{"formula": "monoclinic ordered VMoS2Te1.5Se0.5", "sg": "#6", "xc": "MACE-MPA-0 (machine-learned potential)", "remark": "doubtful: it includes the strain energy of another functional's geometry", "alloy formation enthalpy from the R3m parent compounds VMoS2Te2 and VMoS2Se2 [meV per atom]": 3.540}
{"formula": "monoclinic MoVS2TeSe", "sg": "#6", "xc": "TM", "remark": "doubtful: it includes the strain energy of another functional's geometry", "alloy formation enthalpy from the R3m parent compounds VMoS2Te2 and VMoS2Se2 [meV per atom]": -2.538}
{"formula": "monoclinic ordered VMoS2Te0.5Se1.5", "sg": "#6", "xc": "TM", "remark": "doubtful: it includes the strain energy of another functional's geometry", "alloy formation enthalpy from the R3m parent compounds VMoS2Te2 and VMoS2Se2 [meV per atom]": 3.289}